{"formula": "2H-barium cobaltite", "sg": "#194", "xc": "a test of r²SCAN's magnetic order (no splitting calculated)", "mean altermagnetic splitting in HSE06 [eV]": 0.000}